Simulation summary

ordered Hf$_{0.5}$Ti$_{0.5}$O$_2$(001) slab (space group No. 88), terminated by 2 O over HfTi, from the bulk band edges / DFT-r2SCAN / E$_{vac}$ − E$_{VBM}$: 8.0 eV
ordered Mg$_{0.25}$Hg$_{0.25}$Cd$_{0.5}$Se(110) slab (space group No. 121), terminated by Cd$_2$Se$_2$ over MgHgSe$_2$, from the bulk band edges / r²SCAN+rVV10 / E$_{vac}$ − E$_{VBM}$: 6.0 eV
Ba$_2$MgAl$_2$As$_4$(100) slab (space group No. 12), terminated by As over Al, from the bulk band edges / r²SCAN+rVV10 / E$_{vac}$ − E$_{VBM}$: 4.3 eV
SrGeOSe$_2$(103) slab (space group No. 19), terminated by SrO (out of SrO$_2$Se) over Se, Se, OSe (out of SrO$_2$Se) and GeSe, from the bulk band edges / DFT-HSE06 / E$_{vac}$ − E$_{VBM}$: 6.5 eV
CuZnF4 (space group C2/c), (110) surface, ending in F over half a plane of Cu and F, from the bulk band edges / DFT-r2SCAN / E$_{vac}$ − E$_{VBM}$: 7.5 eV
Ca$_2$MnHfO$_6$(10$\bar{1}$) slab (space group No. 14), terminated by O over O and O, from the bulk band edges / r²SCAN+U / E$_{vac}$ − E$_{VBM}$: 6.5 eV
Y3ZrO6 (space group R-3), (01-12) surface, ending in YO2 over Y, from the bulk band edges / DFT-HSE06 / E$_{vac}$ − E$_{VBM}$: 3.5 eV
Ge$_2$MoO$_6$(100) slab (space group No. 15), terminated by half a plane of O over Ge, half a plane of O and O, from the bulk band edges / r²SCAN+U / E$_{vac}$ − E$_{VBM}$: 6.8 eV